{"formula": "Cd4HgS4Te", "sg": "Cm", "case": "biaxial ε_∥ = -0.8%, (001) plane", "xc": "Stillinger-Weber (force field)", "elastic strain energy [meV/atom]": 1.143, "mean in-plane stress σ_∥ (positive = tensile) [GPa]": -0.858}
{"formula": "In4AlP4Sb", "sg": "R3m", "case": "[0001] axis strained uniaxially by -1%", "xc": "MACE-MPA-0 (machine-learned potential)", "elastic strain energy [meV/atom]": 0.777, "tension-positive uniaxial stress [GPa]": -0.931}
{"formula": "Co3PdNi4", "sg": "C2/m", "case": "(100)-plane biaxial strain: +2%, cell clamped out of plane", "xc": "SevenNet-0 (machine-learned potential)", "elastic strain energy [meV/atom]": 12.20, "mean in-plane stress σ_∥ (positive = tensile) [GPa]": 8.155}
{"formula": "CsTcF6", "sg": "R-3m", "case": "(0001)-plane biaxial strain: +3%, cell clamped out of plane", "xc": "DFT-PBEsol", "elastic strain energy [meV/atom]": 0.888, "mean in-plane stress σ_∥ (positive = tensile) [GPa]": 0.666}
{"formula": "ScICl", "sg": "P1", "case": "(001)-plane biaxial strain: +1.5%, cell clamped out of plane", "xc": "rev-vdW-DF2", "elastic strain energy [meV/atom]": 2.445, "mean in-plane stress σ_∥ (positive = tensile) [GPa]": 1.030}
{"formula": "BaRhIrSn2", "sg": "I-4m2", "case": "biaxial ε_∥ = +2.4%, (100) plane", "xc": "PET-OMAD-S (machine-learned potential)", "elastic strain energy [meV/atom]": 9.120, "mean in-plane stress σ_∥ (positive = tensile) [GPa]": 2.421}
{"formula": "In2Ga2AsSb3", "sg": "R-3m", "case": "-1.5% uniaxial strain along [0001]", "xc": "r²SCAN-L", "elastic strain energy [meV/atom]": 1.435, "tension-positive uniaxial stress [GPa]": -0.601}
{"formula": "Si3GeSn2", "sg": "P3m1", "case": "-2% biaxial strain in the (0001) plane", "xc": "PET-OMat-S (machine-learned potential)", "elastic strain energy [meV/atom]": 7.096, "mean in-plane stress σ_∥ (positive = tensile) [GPa]": -2.152}
{"formula": "Mo6MnFeAl4C4", "sg": "Cm", "case": "+2.4% uniaxial strain along [010]", "xc": "MACE-MPA-0 (machine-learned potential)", "elastic strain energy [meV/atom]": 4.781, "tension-positive uniaxial stress [GPa]": 5.052}
{"formula": "ordered Sn0.5625Si0.4375", "sg": "P3m1", "case": "biaxial ε_∥ = -0.75%, (0001) plane", "xc": "MACE-MPA-0 (machine-learned potential)", "elastic strain energy [meV/atom]": 0.860, "mean in-plane stress σ_∥ (positive = tensile) [GPa]": -0.648}
{"formula": "NiAs-type NbS", "case": "[11-20] axis strained uniaxially by -2.25%", "xc": "MACE-MPA-0 (machine-learned potential)", "elastic strain energy [meV/atom]": 3.977, "tension-positive uniaxial stress [GPa]": -3.757}
{"formula": "Pt4Ag3Sn", "sg": "I4/mmm", "case": "biaxial ε_∥ = +1.2%, (110) plane", "xc": "PET-OMAD-S (machine-learned potential)", "elastic strain energy [meV/atom]": 3.122, "mean in-plane stress σ_∥ (positive = tensile) [GPa]": 2.586}
{"formula": "ZrPdSi", "sg": "Pnma", "case": "+1.5% biaxial strain in the (001) plane", "xc": "HISS", "elastic strain energy [meV/atom]": 7.910, "mean in-plane stress σ_∥ (positive = tensile) [GPa]": 5.021}
{"formula": "Ta4Pt5Pd", "sg": "P4/mmm", "case": "+1.5% uniaxial strain along [100]", "xc": "EAM (force field)", "elastic strain energy [meV/atom]": 2.264, "tension-positive uniaxial stress [GPa]": 2.849}
{"formula": "MnFe5GeGa", "sg": "Amm2", "case": "[010] axis strained uniaxially by +1%", "xc": "DFT-HSE06", "remark": "doubtful", "elastic strain energy [meV/atom]": 0.926, "tension-positive uniaxial stress [GPa]": 1.935}
{"formula": "NiPdZn10", "sg": "Imm2", "case": "+0.75% uniaxial strain along [010]", "xc": "MACE-MPA-0 (machine-learned potential)", "elastic strain energy [meV/atom]": 0.241, "tension-positive uniaxial stress [GPa]": 0.729}